We ran MACE-MPA-0+D3(BJ) (machine-learned potential) on a neutral v$_{Sc}$ center in O3-NaScO$_2$ in R$\bar{3}$m (28-atom supercell, referenced to the pure elements) and found that its formation energy is 13.42 eV.
When wurtzite AlAs in P63mc is calculated with HSE06, the calculated minimum direct band gap is 2.539 eV. In experiments on AlAs (F-43m), the smallest direct gap is 2.9 eV (300 K).
We ran TPSS on a neutral v$_{Ge}$ center in ordered Ge$_{0.25}$Si$_{0.75}$O$_2$ in P2/m (48-atom supercell) (remark: doubtful: the moment doesn't fit the electron count, so bands are partly filled on this k-mesh) and found that its total spin moment per cell is 3.283 μ_B and its largest single-site spin moment (m$_{max}$) is 0.318 μ_B.
We ran PBEsol on NaLiH$_4$N$_2$ in Fdd2 and found that its electron effective mass is 0.45 m_e.